Computed values

W4S3O5, sheet; DFT (PBE) (remark: doubtful); electron affinity (EA): 3.77 eV
MoW2S3Se3, sheet, uniaxial strain of +1.2% in the sheet plane, transverse to the shortest primitive vector; DFT (PBE) (remark: doubtful); electron affinity (EA): 3.63 eV
ZnCa2Cl6, sheet; PBE+D3(BJ); electron affinity (EA): 3.22 eV
Bi3SbTe6, sheet; DFT-LDA; electron affinity (EA): 4.66 eV
BaGeO2, sheet; HSE06 hybrid DFT; electron affinity (EA): 0.94 eV
InTe, sheet; DFT (PBEsol); electron affinity (EA): 3.81 eV
As4P3Br3, sheet, uniaxial Δa/a_0 = -2.4%, with a the shortest lattice vector; DFT (PBE) (remark: doubtful); electron affinity (EA): 4.36 eV
ordered Hf0.5Zr0.5Se3, sheet, under an in-plane biaxial strain of +1%; DFT (PBE) (remark: doubtful); electron affinity (EA): 4.86 eV
ZrPtS2Se2, sheet, +4.5% uniaxial strain along a shortest lattice vector, other dimensions held; WC (remark: doubtful); electron affinity (EA): 5.33 eV
MoTe2, sheet, uniaxial strain of -0.8% in the sheet plane, transverse to the shortest primitive vector; DFT-LDA; electron affinity (EA): 3.90 eV
Ga5AlSe6, sheet, under an in-plane biaxial strain of -0.75%; HSE06@PBE (remark: doubtful); electron affinity (EA): 3.39 eV
ordered Sn0.5Ge0.5Se2, sheet; MS2; electron affinity (EA): 5.56 eV